First-principles data

At the r2SCAN+U level, LiMn<sub>2</sub>O<sub>3</sub> (P-1) shows a mean atomic volume of 9.7 Å3/atom. At the r2SCAN meta-GGA level, FeAlGe<sub>2</sub> (P-3m1) (remark: the magnetic order is undecided) shows a largest local moment of 2.51 Bohr magnetons, a saturation magnetisation μ_0M_s of 0.00 T, a magnitude of the spin polarisation of the Fermi-level density of states of 0.00 % and an energy by which FM order is favored over the best competing order of -1 meV per magnetic atom. At the r2SCAN meta-GGA level, the (112) surface of FePd2ZnP (P4/nmm) shows an E<sub>vac</sub> − E<sub>F</sub> of 4.75 eV. At the r2SCAN meta-GGA level, TiPtPb (F-43m) shows a theoretical density of 11.99 g/cm³, an energy above the lowest-energy combination of other phases of 55 meV/atom and a cohesive energy (E<sub>coh</sub>) of 5.00 eV atom⁻¹.